Computed values

r2SCAN meta-GGA gives diamond:Al (Fd-3m host, 1.56% Al occupancy of the C sites, 2.8×10²¹ dopants per cm³) (ordered neutral dopants, r2SCAN lattice parameters of the pristine host, site symmetry -43m) (remark: not checked against measurements) a mean nearest-neighbor distance of Al of 1.772 Å, a displacement of Al from the lattice site of 0.00 Å, a magnetic moment per dopant of 0.13 μB and a mean nearest-neighbor distance of the replaced atom in the undoped host of 1.541 Å.